Computed values

Compound  Space group  System  Theory  Result
half-Heusler MgNiSb  F-43m, No. 216  wavelength: 555, thickness: 200  PBEsol  b* value -28; C*_ab 31; flat-surface solar absorptance 45 %; daylight transmittance at a film thickness of 200 nm 3 %; spectral width of the hyperbolic region 0.00 eV; polarization contrast in reflectance at 555 nm 0 points
zircon-type YCrO4  -  -  r²SCAN  heat of formation -2.83 eV/atom
ScAlO3 perovskite  Pnma  -  HSE06  HSE06 BTE lattice thermal conductivity κ_L in the best-conducting direction at 300 K 11.67 W/mK
Cu2InAlSe2S2  P1  -  HSE06  heat of formation -0.75 eV/atom
(110)-oriented tetragonal TlInSe2 surface  I4/mcm, No. 140  -  r2SCAN+rVV10  surface energy γ 0.31 J m⁻²
CuMnPO4  Cmcm, No. 63  -  r2SCAN+U  volume per atom 10.9 Å3/atom
CuCo4InTe8  F-43m, No. 216  -  HSE06  calculated smallest direct band-gap energy E_g,dir 0.56 eV
Zr3TaFe8  R3m, No. 160  -  r²SCAN  bulk modulus 149 GPa